DFT results

| Compound | Space group | Functional | Remark | Result |
|---|---|---|---|---|
| C4H3N3 | Pc, No. 7 | r2SCAN+D4 | doubtful | harmonic mean of the directional hole effective masses 5.850 m₀ |
| Ga3Ir2RhZr3 | P-62m, No. 189 | DFT-HSE06 | - | ΔH_f -1.0 eV/atom |